Simulation summary

DFT (LDA) run on CuSiO3 in Pmma (remark: not the ground state) finished: largest on-site spin moment = 0.614 μB
HSE12 run on Mn4Co3Ni in No. 139, (100) face, 10.0 Å film finished: largest on-site spin moment = 4.027 μB
mTASK run on CsK2RhO2 in No. 139 finished: largest on-site spin moment = 1.417 μB
LDA+U run on Cr2Ag2SbS6 in No. 12 finished: largest on-site spin moment = 3.014 μB
LDA+U run on VNbO4 in No. 15 finished: largest on-site spin moment = 1.831 μB
vdW-DF run on HfVO4 in No. 14, (001) face, 14.6 Å film finished: largest on-site spin moment = 1.626 μB
HSEsol run on WTi2O6 in No. 162, (10-10) face, 8.6 Å film finished: largest on-site spin moment = 0.697 μB
DFT-HSE06 run on LaCu2F6 in No. 12, (010) face, 8.1 Å film finished: largest on-site spin moment = 0.754 μB
DFT-r2SCAN run on Rb2RuI6 in No. 225, (111) face, 6.4 Å film finished: largest on-site spin moment = 1.528 μB
TASK run on NiCO5 in No. 1, ultrathin sheet, 2 layers (remark: doubtful: the run may have ended in a false, metastable or unconverged electronic or spin state) finished: largest on-site spin moment = 1.440 μB
DFT-r2SCAN run on CsRbGd2Se4 in No. 10 finished: largest on-site spin moment = 7.024 μB, ΔH_mix relative to RbGdSe2 (R-3m) and CsGdSe2 (R-3m) = 6.070 meV per atom
DFT-PBEsol run on MgLa2MnO6 in No. 148, (11-20) face, 8.2 Å film (remark: doubtful: the result may have an error that comes from the set-up or the analysis) finished: largest on-site spin moment = 2.432 μB
TM run on CrSeI in No. 11 finished: largest on-site spin moment = 3.056 μB
HSE06+D3(BJ) run on Cu2MoBr6 in No. 148, ultrathin sheet, 2 layers finished: largest on-site spin moment = 1.755 μB
DFT-r2SCAN run on VFeF6 in R-3 finished: largest on-site spin moment = 4.099 μB
AM05 run on ilmenite-type sodium manganese trichloride finished: largest on-site spin moment = 4.503 μB
LAK run on Li3IrO4 in No. 2 finished: largest on-site spin moment = 1.224 μB
PBEsol+D3(BJ) run on Sr4HgSn2 in No. 166, Bi substitutional on Sn, 1 in 8 finished: largest on-site spin moment = 0.015 μB
r2SCAN+rVV10 run on ordered Ga0.5Al0.5Cl2 in No. 14, O substitutional on Cl (site 2 of 4), 1 in 16 (remark: doubtful: the result may have an error that comes from the set-up or the analysis) finished: largest on-site spin moment = 0.205 μB
DFT-r2SCAN run on orthorhombic barium disilicide in No. 62, F substitutional on Si (site 1 of 3), 3.12% F (remark: doubtful: the result may have an error that comes from the set-up or the analysis) finished: largest on-site spin moment = 0.133 μB
DD-PBE0 run on Ruddlesden-Popper Ba2SnO4 in I4/mmm, Na substituting for Sn, 1 in 5 (remark: doubtful: differences from other cells or methods may come from unequal k-meshes, smearings or other settings) finished: largest on-site spin moment = 0.857 μB
r2SCAN+rVV10 run on TlMo2O2Cl7 in No. 59 finished: largest on-site spin moment = 0.855 μB
DFT-HSE06 run on orthorhombic perovskite yttrium scandate, Re substitutional on Sc, 1 in 8 (remark: doubtful: two programs disagree under PBEsol) finished: largest on-site spin moment = 1.222 μB
r2SCAN+rVV10 run on MnGaAlO4 in No. 63 (remark: not the ground state) finished: largest on-site spin moment = 4.405 μB